Computed values

Compound	Symmetry	Case	Theory	Result
O4TiZn2	P4322	-	py-sc-fermi, on r2SCAN's energies with HSE06's band edges	log10 of the free electrons per cm³ at 300 K 8.5; Fermi level at 300 K, below the conduction-band bottom 0.68 eV; log10 of the dissolved donor atoms per cm³ 20.4
post-perovskite CaO3Sn	-	put: Y, on: Ca, density: saturated, kelvin: 300, level: hse06-edges	py-sc-fermi, on r2SCAN's energies with HSE06's band edges	log10 of the free electrons per cm³ at 300 K 16.2; log10 of the dissolved donor atoms per cm³ 17.6; Fermi level at 300 K, below the conduction-band bottom 0.15 eV
inverse spinel O4SnZn2	Imma	put: donor, on: cation, density: saturated, kelvin: 300, level: ddrsh	py-sc-fermi, on DD-RSH-CAM's dopant levels and band edges	log10 of the free electrons per cm³ at 300 K 16.4; log10 of the dissolved donor atoms per cm³ 20.2; Fermi level at 300 K, below the conduction-band bottom 0.12 eV
O14Sr5W3	Cc	-	py-sc-fermi, on r2SCAN's energies with HSE06's band edges	log10 of the free electrons per cm³ at 300 K 9.1; Fermi level at 300 K, below the conduction-band bottom 0.65 eV